Calculated properties

* Ag2Te2O7 [Imma], -1.5% biaxial strain in the (001) plane: MACE-MPA-0 (machine-learned potential) energy relative to the unstrained cell 3.431 meV/atom, mean in-plane stress, positive in tension -2.669 GPa
* Nb2MoRu4Ag [P4/mmm], -3% biaxial strain in the (001) plane: AM05 (remark: doubtful) energy relative to the unstrained cell 7.140 meV/atom
* GeAs2Te4 [No. 166], under uniaxial strain of -2% in the [11-20] direction: rev-vdW-DF2 energy relative to the unstrained cell 2.500 meV/atom, uniaxial stress, positive in tension -1.444 GPa
* TaW7 [No. 123], (100) biaxial strain, ε∥ = +2%, ε⊥ = 0: EAM (force field) energy relative to the unstrained cell 25.78 meV/atom, mean in-plane stress, positive in tension 12.20 GPa
* TiCoRhSi [No. 65], under biaxial strain of +1% in the (001) plane: PET-OMat-S (machine-learned potential) energy relative to the unstrained cell 3.021 meV/atom, mean in-plane stress, positive in tension 3.743 GPa
* CdSnZn2Te4 [No. 82], under biaxial strain of +1.5% in the (001) plane: r2SCAN energy relative to the unstrained cell 1.585 meV/atom, mean in-plane stress, positive in tension 0.483 GPa
* SiGe7 [P-4m2], -1.5% uniaxial strain along [001]: AM05 energy relative to the unstrained cell 1.529 meV/atom, uniaxial stress, positive in tension -1.405 GPa
* LiLa2O3H [Immm], +1.5% shear strain between [100] and [010]: PET-OMat-S (machine-learned potential) energy relative to the unstrained cell 0.426 meV/atom, shear stress 0.751 GPa
* Ga2AlAs3 [No. 36], under uniaxial strain of -1% in the [100] direction: r2SCAN energy relative to the unstrained cell 0.937 meV/atom, uniaxial stress, positive in tension -1.254 GPa
* Pt4Ni5 [I4/mmm], -0.8% biaxial strain in the (001) plane: MEAM (force field) energy relative to the unstrained cell 1.304 meV/atom, mean in-plane stress, positive in tension -2.083 GPa
* In4GaAsSb4 [No. 44], under biaxial strain of -0.8% in the (001) plane: PET-OMat-S (machine-learned potential) energy relative to the unstrained cell 0.767 meV/atom, mean in-plane stress, positive in tension -0.459 GPa
* Zn2GeO4 [No. 148], under uniaxial strain of -2% in the [0001] direction: PET-OMAD-S+D3(BJ) (machine-learned potential) energy relative to the unstrained cell 2.572 meV/atom, uniaxial stress, positive in tension -3.108 GPa
* Cd2Zn3S2Te3 [No. 160], under biaxial strain of +1% in the (0001) plane: Stillinger-Weber (force field) energy relative to the unstrained cell 1.915 meV/atom, mean in-plane stress, positive in tension 1.114 GPa
* TiCo2NiSi5 [No. 156], under uniaxial strain of -0.8% in the [11-20] direction: GFN1-xTB (tight binding) energy relative to the unstrained cell 0.406 meV/atom, uniaxial stress, positive in tension -1.110 GPa
* BaYb2NiO5 [No. 71], under uniaxial strain of +1.5% in the [001] direction: PBEsol (remark: doubtful) energy relative to the unstrained cell 1.776 meV/atom, uniaxial stress, positive in tension 2.953 GPa
* V3W5 [No. 229], under uniaxial strain of +1.2% in the [111] direction: MACE-MPA-0 (machine-learned potential) energy relative to the unstrained cell 1.416 meV/atom, uniaxial stress, positive in tension 2.494 GPa
* RbAuSe [Cmcm], -2% biaxial strain in the (001) plane: PBEsol energy relative to the unstrained cell 2.555 meV/atom, mean in-plane stress, positive in tension -0.648 GPa
* CoPt2 [No. 139], (001) biaxial strain, ε∥ = +2%, ε⊥ = 0: MACE-MPA-0 (machine-learned potential) energy relative to the unstrained cell 18.78 meV/atom, mean in-plane stress, positive in tension 9.907 GPa
* La2NiSb [No. 62], under uniaxial strain of +1% in the [001] direction: PET-OMat-S (machine-learned potential) energy relative to the unstrained cell 0.348 meV/atom, uniaxial stress, positive in tension 0.406 GPa
* Ga4P2AsSb [No. 156], under biaxial strain of +1.5% in the (0001) plane: N12 energy relative to the unstrained cell 4.670 meV/atom, mean in-plane stress, positive in tension 2.366 GPa
* CrFeH [No. 51], under biaxial strain of +1.5% in the (100) plane: r2SCAN (remark: doubtful) energy relative to the unstrained cell 6.260 meV/atom
* ordered Ta0.625Nb0.375 [No. 123], (001) biaxial strain, ε∥ = +1.5%, ε⊥ = 0: r2SCAN (remark: doubtful) energy relative to the unstrained cell 10.41 meV/atom
* PdGa5 [No. 140], under +2.25% shear between [110] and [001]: PET-OMAD-S (machine-learned potential) energy relative to the unstrained cell 0.556 meV/atom, shear stress 0.473 GPa
* ZrNbW4Cr2N4 [I4mm], +1.2% uniaxial strain along [001]: PBEsol (remark: doubtful) energy relative to the unstrained cell 2.326 meV/atom